{"compound": "Al2 Mo1 O6", "space_group": "#162", "method": "DFT-r2SCAN", "computed lowest direct band-gap energy E_dir [eV]": 2.465}
{"compound": "δ-Lu6UO12", "method": "TASK", "computed lowest direct band-gap energy E_dir [eV]": 2.065}